First-principles data

SevenNet-l3i5 (machine-learned potential) gives a Li-for-Ni substitution in NiAl in #166 (1 in 16) a ΔE_sub of 0.8 eV.